Cl2 adsorbed on amorphous SiO2 with 4.1 Si-CH3 per nm², coverage 0.69 per nm², intact by r2SCAN+rVV10 (remark: not checked against measurements; one small patch, and a learned potential made the glass; at best metastable, as a reacted form is lower in r2SCAN+rVV10) -> adsorption energy (negative if bound) -0.39 eV
Si2Cl6 adsorbate on dimerized Si0.5Ge0.5(100), 2×1 reconstruction, every dimer atom carrying exactly one H, undissociated, 0.82 molecules/nm² by RPBE-D3//r2SCAN+rVV10 (remark: not checked against measurements; one random arrangement of the alloy) -> adsorption energy (negative if bound) -0.46 eV
CH3CCH adsorbed on Mo/N-terminated β-Mo2N(001) by r2SCAN+rVV10//rev-vdW-DF2 (remark: the same calculation in rev-vdW-DF2 missed its lab check) -> adsorption energy (negative if bound) -3.00 eV, formation energy (against CH4(g) and H2(g)) 2.30 eV
Cl* on Ir(111) by optB88-vdW//rev-vdW-DF2 (remark: the same calculation in rev-vdW-DF2 missed its lab check) -> adsorption energy (negative if bound) -3.12 eV, formation energy (against HCl(g) and H2(g)) -0.92 eV